Calculated properties

According to PET-OMAD-S (machine-learned potential), monoclinic CdZn$_{3}$Se$_{2}$STe in Cm, No. 8 has a B$_{0}$ of 56 GPa.

At the rVV10 level, monoclinic PNO$_{2}$H$_{6}$ in C2/m, No. 12 shows a B$_{0}$ of 21 GPa.

According to PBEsol, HfTe4 in P4/mcc has a B$_{0}$ of 30 GPa.

According to optB88-vdW, Rb4HIBr2 in P2/m has a B$_{0}$ of 13 GPa.

According to HSE12, BeZn3TeS3 in R3m has a B$_{0}$ of 72 GPa.

At the PET-OMAD-S (machine-learned potential) level, fluorite CdF$_{2}$ in Fm$\bar{3}$m, No. 225 shows a B$_{0}$ of 106 GPa. Experiment gives it a bulk modulus of 105.4 GPa (fluorite, 295 K, adiabatic, ultrasonic pulse).

At the SevenNet-l3i5 (machine-learned potential) level, CsRb3Se2 in P-4m2 shows a B$_{0}$ of 13 GPa.

According to HSE06, orthorhombic Sc$_{3}$SeP$_{2}$ in Immm, No. 71 has a B$_{0}$ of 100 GPa.

According to PET-OMAD-S (machine-learned potential), monoclinic Hg$_{3}$SbI$_{3}$ in Pm, No. 6 has a B$_{0}$ of 14 GPa.

At the MACE-MPA-0 (machine-learned potential) level, tetragonal Li$_{2}$InGaTe$_{4}$ in I$\bar{4}$, No. 82 shows a B$_{0}$ of 26 GPa.

At the PET-OMat-S (machine-learned potential) level, orthorhombic Ga$_{3}$B$_{2}$As$_{4}$Sb in Imm2, No. 44 shows a B$_{0}$ of 75 GPa.

At the PBEsol level, triclinic BeZnPb$_{2}$Sb$_{2}$As$_{2}$ in P1, No. 1 shows a B$_{0}$ of 51 GPa.

According to PBEsol, tetragonal YRh$_{2}$Sn in I4/mmm, No. 139 has a B$_{0}$ of 154 GPa.

At the PBEsol level, tetragonal Al$_{2}$SSe$_{2}$ in I4$_{1}$md, No. 109 shows a B$_{0}$ of 28 GPa.

At the PBEsol level, rhombohedral Sr$_{4}$P$_{2}$HBr in R$\bar{3}$m, No. 166 shows a B$_{0}$ of 29 GPa.

At the PBEsol level, trigonal La$_{3}$In$_{2}$Al in P$\bar{3}$m1, No. 164 shows a B$_{0}$ of 55 GPa.

At the MACE-MPA-0 (machine-learned potential) level, orthorhombic CoRh$_{2}$Ni$_{3}$Zn$_{6}$ in Immm, No. 71 shows a B$_{0}$ of 153 GPa.

According to PET-OMat-S (machine-learned potential), trigonal Hg$_{6}$S$_{4}$SeTe in P3m1, No. 156 has a B$_{0}$ of 43 GPa.

According to PBEsol, tetragonal AgIn$_{3}$P$_{2}$Se$_{2}$ in P$\bar{4}$m2, No. 115 has a B$_{0}$ of 60 GPa.

According to HSE06, PtPdAgSb in F-43m has a B$_{0}$ of 143 GPa.

According to HSE06, Nb2Ta in C2/m has a B$_{0}$ of 189 GPa.

According to SevenNet-0 (machine-learned potential), orthorhombic Sc$_{2}$HfO$_{4}$ in Cmmm, No. 65 has a B$_{0}$ of 109 GPa.

At the PBEsol level, tetragonal Sc$_{2}$ZrNbGe$_{2}$ in P$\bar{4}$m2, No. 115 shows a B$_{0}$ of 107 GPa.

According to PBEsol, trigonal Al$_{3}$As$_{2}$Sb in P3m1, No. 156 has a B$_{0}$ of 64 GPa.

At the PBEsol level, cubic MnRuRhGe in F$\bar{4}$3m, No. 216 shows a B$_{0}$ of 238 GPa.

According to PET-OMAD-S (machine-learned potential), cubic MgHf$_{2}$Ir in Fm$\bar{3}$m, No. 225 has a B$_{0}$ of 145 GPa.

According to LDA, orthorhombic Sn$_{3}$Si$_{2}$Ge in Imm2, No. 44 has a B$_{0}$ of 63 GPa.

At the PET-MAD-S 1.6 (machine-learned potential) level, VTa2N3 in R32 shows a B$_{0}$ of 341 GPa.

At the PBEsol level, hexagonal Ta$_{4}$Ti$_{3}$ in P6/mmm, No. 191 shows a B$_{0}$ of 160 GPa.

According to PBEsol, monoclinic Mg$_{2}$Si$_{2}$PSbAs$_{2}$ in C2, No. 5 has a B$_{0}$ of 60 GPa.

According to GFN1-xTB (tight binding), Ga4PAs2Sb in I-4 has a B$_{0}$ of 60 GPa.

At the SevenNet-l3i5 (machine-learned potential) level, LaCuO3 in Ama2 shows a B$_{0}$ of 112 GPa.